| Formula | Space group | Case | Theory | avg. NN distance rNN [Å] | Film thickness measured between the outermost atomic centers [Å] | Minimum atomic pair distance r_min [Å] |
|---|---|---|---|---|---|---|
| MgCdZnS3 | P63mc | (10-10) facet, d_slab = 3.4 Å | hybrid DFT (HSE06) | 2.245 | 3.633 | 2.087 |
| Fe2Co3Pt5 | P4/mmm | (110) facet, d_slab = 5.7 Å | DFT (PBEsol) | 2.599 | 3.734 | 2.564 |